Calculated properties

Zn₂MoO₄(TeO₃) (P2₁, No. 4), based on the r2SCAN crystal structure by HISS => calculated smallest direct band-gap energy Eg,dir 5.39 eV
Na₃Sn₂ClF₆ (R3̄c, No. 167) by HSE06 => calculated smallest direct band-gap energy Eg,dir 4.60 eV